orthorhombic HfO2 (hafnium dioxide) (Pca2_1), +1% uniaxial deformation along [100] by DFT (PBE) => electron effective mass 1.80 m_e
rhombohedral Nb2CN (R-3m) by DFT (PBE) (remark: without LO-TO splitting) => highest zone-center phonon 671 cm-1